{"formula": "CaMg4Sc", "sg": "R3m, rhombohedral", "xc": "SevenNet-l3i5 (machine-learned potential)", "formation energy from the elements [eV per atom]": -0.01}
{"formula": "PtPdSi2", "sg": "P21/m, monoclinic", "xc": "PET-OMat-S (machine-learned potential)", "formation energy from the elements [eV per atom]": -0.61}
{"formula": "KLaRu2O6", "sg": "P4/mmm, tetragonal", "xc": "SevenNet-l3i5 (machine-learned potential)", "formation energy from the elements [eV per atom]": -1.68}
{"formula": "Fe4Co3Ni", "sg": "P4/mmm, tetragonal", "xc": "LDA", "remark": "doubtful: it includes the strain energy of another functional's geometry", "formation energy from the elements [eV per atom]": 0.05}